Simulation summary

Crystal & Space group & System & Functional & Result \\
\hline
AlGa3In2SeTe5 & Cm, monoclinic & - & r2SCAN+D3(BJ) & hole effective mass mh* harmonically averaged over directions 0.409 m₀; mixing enthalpy with respect to Cm In2Ga4Te5Se and Cm In2Al4Te5Se -0.360 meV atom⁻¹ \\
TiZn6 & R-3m, rhombohedral & (0001) facet, 13.8 Å thick film & r2SCAN & γ_surf 1.2 J/m2 \\